Task: estimate the r²SCAN result for an O atom (bonded to 2 Ga and 1 Zn; 2.32 Å from the defect) at an O vacancy (charge +2; the missing O was bonded to 2 Ga and 1 Zn; nearest metals Ga at 1.9 Å, Ga at 2.0 Å, Zn at 2.2 Å, Zn at 3.1 Å and Ga at 3.2 Å) in amorphous gallium zinc oxide with an atomic Ga:Zn ratio of 1:1 (remark: such values missed their lab check; a learned potential made the glass; the sign means little, as η is near 1).
Answer: ¹⁷O quadrupole coupling C_Q (eQV_zz/h) 5.20 MHz and electric-field-gradient (EFG) asymmetry η 0.96

Q: What does LAK ΔSCF on r2SCAN geometries give for an In atom (neighbours O at 2.09, 2.10, 2.20, 2.20, 2.20 and 2.49 Å; nearest metal Ga at 3.12 Å) in amorphous InGaZnO4 of low density (5.53 g/cm³) (defect-free, quenched sample 1) (remark: not checked against measurements; a learned potential made the glass)?
A: The In 3d core-level binding energy shift relative to the In average in the defect-free film is -0.11 eV.